ZnZrTe3 (C2/m) by r²SCAN+rVV10 -> V/N 30.6 Å^3/atom
Cr5PdGa6 (Immm) by DFT-r2SCAN -> site magnetic moment (max.) 3.42 Bohr magnetons, magnetisation μ_0M 0.28 T, magnitude of the spin polarisation of the Fermi-level density of states 13 %, ferromagnetic stabilization energy relative to the lowest competing magnetic order -213 meV per magnetic atom
Ca2NiMoO6 (P21/c) by r²SCAN+U -> site magnetic moment (max.) 1.69 Bohr magnetons, magnetisation μ_0M 0.00 T, ferromagnetic stabilization energy relative to the lowest competing magnetic order -15 meV per magnetic atom
MgAuInS2 (P21/m) by r²SCAN+rVV10 -> V/N 20.8 Å^3/atom